Computed values

GGA-PBEsol run on Ti₂ScLuO₇ (C2) finished: orientationally averaged electronic relative permittivity ε_r,∞ = 4.509, static refractive index n(0) averaged over directions = 2.123
r²SCAN+D3(BJ) run on Ca₅B₃O₉F (Cm), uniaxially strained by +0.75% along [010] finished: orientationally averaged electronic relative permittivity ε_r,∞ = 2.784, static refractive index n(0) averaged over directions = 1.669
r²SCAN run on La4C4SO3 (Cm) finished: orientationally averaged electronic relative permittivity ε_r,∞ = 4.589, static refractive index n(0) averaged over directions = 2.142
GGA-PBEsol run on ZnCdMgO₃ (P6₃mc) (remark: doubtful) finished: orientationally averaged electronic relative permittivity ε_r,∞ = 5.249, mean κ_lat (T = 300 K) = 13.90 W/(m·K), lattice contribution to the thermal conductivity normal to the c axis at 300 K = 17.14 W/(m·K), c-axis κ_lat at 300 K = 7.414 W/(m·K), mean phonon thermal conductivity κ_ph at 300 K, excluding phonon-isotope scattering = 14.63 W/(m·K), static refractive index n(0) averaged over directions = 2.291
r²SCAN+D3(BJ) run on ZnCa₂As₂ (Cmc2₁) finished: orientationally averaged electronic relative permittivity ε_r,∞ = 9.191, static refractive index n(0) averaged over directions = 3.032
r²SCAN run on Pd₂K₄Te₃Se (Cm) (remark: doubtful) finished: orientationally averaged electronic relative permittivity ε_r,∞ = 6.780, static refractive index n(0) averaged over directions = 2.604
r²SCAN+D3(BJ)-ATM run on OsCs₂O₂Br₄ (C2/m) finished: orientationally averaged electronic relative permittivity ε_r,∞ = 3.086, static refractive index n(0) averaged over directions = 1.757
GGA-PBEsol run on GaAl₃Mg₄As₄O₄ (P1) (remark: doubtful) finished: orientationally averaged electronic relative permittivity ε_r,∞ = 7.939, static refractive index n(0) averaged over directions = 2.818
GGA-PBEsol run on Fr₃HCl₂ (P3̄m1) finished: orientationally averaged electronic relative permittivity ε_r,∞ = 2.863, static refractive index n(0) averaged over directions = 1.692, birefringence (n_e − n_o) = 0.000
GGA-PBEsol run on In₂LaNaCl₆ (R3) finished: orientationally averaged electronic relative permittivity ε_r,∞ = 3.532, static refractive index n(0) averaged over directions = 1.879, birefringence (n_e − n_o) = -0.024
r²SCAN run on GaAl₃Cd₄As₄O₄ (P1), lattice fixed to that of Mg₄Al₃GaAs₄O₄ (remark: doubtful) finished: orientationally averaged electronic relative permittivity ε_r,∞ = 7.714, static refractive index n(0) averaged over directions = 2.777
GGA-PBEsol run on TaSrNO₂ (Ima2) (remark: doubtful) finished: orientationally averaged electronic relative permittivity ε_r,∞ = 7.916, static refractive index n(0) averaged over directions = 2.813
r²SCAN+D3(BJ)-ATM run on orthorhombic-I ZrO2 (Pbca) finished: orientationally averaged electronic relative permittivity ε_r,∞ = 5.081, static refractive index n(0) averaged over directions = 2.254; vs measured: ZrO2 (cubic, Fm-3m): refractive index = 2.17; ZrO2 (phase not stated): electronic permittivity = 4.8 (refractive index squared)
HLE16 run on SrTiO3 (R-3c) finished: orientationally averaged electronic relative permittivity ε_r,∞ = 6.316, static refractive index n(0) averaged over directions = 2.513, birefringence (n_e − n_o) = -0.002; vs measured: SrTiO3 (Pm-3m): electronic permittivity = 6.2 (from n squared), refractive index = 2.41 (visible light); SrTiO3 (phase not stated): size of the birefringence = 0.0024 (single crystal, fully 18O-substituted, approximate low-temperature maximum, under 1.40 kV/cm along [110], rotating analyzer)
r²SCAN run on Mg₄CaSrP₂As₂ (Cm) finished: orientationally averaged electronic relative permittivity ε_r,∞ = 7.234, static refractive index n(0) averaged over directions = 2.689
GGA-PBEsol run on KTl3F4 (Pm) finished: orientationally averaged electronic relative permittivity ε_r,∞ = 3.949, static refractive index n(0) averaged over directions = 1.987